formula; space group; system; functional; remark; result; experiment
rhombohedral LaCuO₂(112̄0)/hexagonal MoTe₂(0001) heterojunction, coincidence cell 2; -; -; r2SCAN+rVV10 with HSE06 band edges; -; "valence-band offset (film minus the substrate) -0.238 eV; conduction-band offset (film minus the substrate) 2.37 eV"; -
cubic Si(110) with an orthorhombic OsAs₂(010) overlayer, coincidence cell 3; -; -; r2SCAN+rVV10; -; "ideal work of separation (W_sep) 2.60 J/m²; shortest nearest-neighbour distance across the interface 2.37 Å; interface dipole -0.335 eV"; -
cubic BeS(110) with a tetragonal LaOF(100) overlayer; -; -; r2SCAN+rVV10; -; "ideal work of separation (W_sep) 0.875 J/m²; shortest nearest-neighbour distance across the interface 1.50 Å; interface dipole -2.12 eV"; -
a-SiO₂/a-HfO₂ interface with Ta–Zr oxide interlayer (cation ratio 50:50); -; -; DFT (r2SCAN); a learned potential made the glass; "ΔVth -0.103 V; added thickness 3.01 Å; (E − E_crystalline oxide) per cation 0.256 eV"; -
Sc2MgGa2; P4/mbm; (310) surface; DFT (r2SCAN); -; workfunction 3.89 eV; -
B1 TbTe(100) with a hexagonal MoC(101̄0) overlayer; -; -; r2SCAN+rVV10; -; "ideal work of separation (W_sep) 2.50 J/m²; shortest nearest-neighbour distance across the interface 2.34 Å; CPD 1.96 eV"; -
tetragonal Pb₂ZrTiO₆(100) [perovskite (110)] with a monoclinic Pb₂O₃(101̄) overlayer; -; -; r2SCAN+rVV10; -; shortest nearest-neighbour distance across the interface 2.14 Å; -
Au on InAs(110); -; -; r2SCAN with HSE06 band edges; "this method failed a lab check: a barrier's change between two contacts on one III–V crystal; this method failed a lab check: a barrier's change between two nitrides or other such compounds on Si or Ge"; "barrier height ΦBn -0.257 eV; barrier height ΦBp 0.506 eV"; Au on InAs: Schottky barrier for holes = 0.47 eV (Fermi level above valence maximum at interface, from Schottky barrier data)
zircon-type CaCrO₄(100) with a hexagonal InN(0001)A overlayer; -; -; r2SCAN+rVV10; -; "ideal work of separation (W_sep) 0.976 J/m²; shortest nearest-neighbour distance across the interface 1.39 Å"; -
F-43m GaSb(110) on P42/nmc ZrO2(001), fit 2; -; -; r2SCAN+rVV10 with HSE06 band edges; -; "valence-band offset (film minus the substrate) 4.22 eV; conduction-band offset (film minus the substrate) -0.857 eV"; -
orthorhombic NiSi(111) with a face-centered cubic Pt(111) overlayer; -; -; r2SCAN+rVV10; -; "ideal work of separation (W_sep) 4.50 J/m²; shortest nearest-neighbour distance across the interface 2.25 Å; CPD 0.985 eV"; -
tetragonal MgF₂(101) with an orthorhombic Cu₃Sn(100) overlayer; -; -; r2SCAN+rVV10; this method failed a lab check: work of separation; ideal work of separation (W_sep) 0.440 J/m²; -
ZrHfC; C2/m; -; DFT (r2SCAN); -; "modulus of rigidity 62 GPa; modulus of elasticity 162 GPa"; -
SiO₂(101) (I4̄2d) with a hexagonal NdGa₂(0001) overlayer, coincidence cell 3; -; -; r2SCAN+rVV10; -; shortest nearest-neighbour distance across the interface 2.19 Å; -
rhombohedral IrF₃(011̄2)/hexagonal GaN(101̄0) heterojunction; -; -; r2SCAN+rVV10 with HSE06 band edges; -; "valence-band offset (film minus the substrate) 0.297 eV; conduction-band offset (film minus the substrate) 0.328 eV"; -
cubic ZnSe(110) with a face-centered cubic Pt(110) overlayer; -; -; r2SCAN+rVV10 with HSE06 band edges; this method failed a lab check: a barrier's change between two metals on one substrate; "barrier height ΦBn 1.22 eV; barrier height ΦBp 1.12 eV"; Pt on ZnSe: Schottky barrier for electrons = 1.4 eV (300 K, vacuum cleaved, photoresponse)